DFT results

At the G0W0 with spin-orbit coupling level, BaIn2Se2Te2 (space group F222, #22) shows a calculated band gap of 2.5 eV.
At the HSE level, Li18Ta17TcO36 (space group P3m1) shows a calculated band gap of 1.8 eV.
According to r²SCAN, Cu3ErSe3 (space group R-3, #148) (without spin polarization) (remark: 4f levels left out) has a calculated band gap of 1.4 eV.
At the HSE level, Ag2PdPt3S8 (space group P2/m, #10) shows a calculated band gap of 0.8 eV.